1. Si dangling bond plus H, back-bonded to two Si and one O, near the interface of a Hf<sub>0.5</sub>Zr<sub>0.5</sub>O<sub>2</sub>/SiO<sub>2</sub> stack on Si(001), 0.5 Å from the bottom SiO<sub>2</sub>/Si(001) interface (interface 4), on the Si side: r²SCAN (remark: one site in one model; a lower structure may be missing; the same calculation in HSE06 missed its lab check) defect binding energy (positive if binding is favorable) relative to H_i placed 6.5 Å inside the Si, with the Fermi energy at the VBM of Si 2.34 eV, binding energy E<sub>b</sub> vs. H_i located 6.5 Å into the Si (E<sub>F</sub> at mid-gap of Si, positive = bound) 2.72 eV, BE vs. interstitial H at depth 6.5 Å in Si (E<sub>F</sub> at Si CB edge, positive = bound) 2.66 eV